Calculated properties

Compound, Symmetry, Theory, Remark, Highest phonon wavenumber at q = 0 (without LO–TO splitting) [cm⁻¹]
PtRh₄Ti₅, "P4/mmm, no. 123", r2SCAN, without LO-TO splitting, 291